1. AlN(10-10), with one NH2 on each top Al and one H on each top N, after adsorbing 6.5 HF per nm², lateral cell area of 0.93 nm²: r2SCAN+rVV10 number of broken back bonds in the cell 0.0